formula	symmetry	case	functional	remark	result	expt.
CuAgMnSbS4	I-4, no. 82	-	MACE-MPA-0 (machine-learned potential)	-	highest Γ-point phonon frequency of the simulation cell 262.8 cm^-1	-
high-temperature hexagonal BaAl2O4	-	+5.4% shear, axes [1-100] and [0001]	DD-PBE0	-	theoretical bandgap 7.42 eV	unstrained BaAl2O4 (P63): band gap 5.8 eV (approximate)
Hf2GeSiO8	C2/m, no. 12	-	DFT-r2SCAN	-	volume 10.5 A^3/atom	-
Mg3V2O8 (magnesium vanadium oxide)	Cmce, no. 64	(100)-plane biaxial strain: +1%	DFT-r2SCAN	-	E_strain 1.734 meV per atom; mean in-plane stress σ_∥ (positive = tensile) 2.515 GPa	-
Cr2AlB (chromium aluminum boride)	P63/mmc, no. 194	-	DFT-r2SCAN	-	lattice parameter a 2.869 angstrom; lattice parameter c 12.61 angstrom; density 5.237 g cm⁻³; mean nearest-neighbour (NN) spacing 2.156 angstrom	-
Na2LiFe3O6	C2/m	-	optPBE-vdW	-	E_form -1.58 eV per atom	-
InC3O6H3	R3m, no. 160	-	DFT-r2SCAN	-	E_form -1.05 eV per atom	-
TaRu3	Pm-3m	-	optPBE-vdW	-	volume 14.9 A^3/atom	-
PdSnF6 (palladium tin fluoride)	R-3, no. 148	(0001)-plane biaxial strain: -0.75%	DFT-r2SCAN	-	lowest zone-centre optic mode frequency (negative when imaginary) -57.79 cm^-1	-
Ru-Ni-Cu compound RuNi2Cu	P-6m2, no. 187	(11-20)-plane biaxial strain: +0.5%	DFT-HSE06	-	volume 11.8 A^3/atom	-
Ga2AlAsP4	Amm2, no. 38	-	DFT-r2SCAN	-	density 3.624 g cm⁻³; mean nearest-neighbour (NN) spacing 2.355 angstrom; lattice parameter a 3.943 angstrom; lattice constant b 8.170 angstrom; As-site bond length averaged over the 4 nearest neighbours 2.465 angstrom	-
GeS2	Ibam	-	HISS	doubtful: it relaxed to a cell whose proportions differ from the given one's by over 8%	theoretical bandgap 4.18 eV	GeS2 (amorphous): optical gap 3.07 eV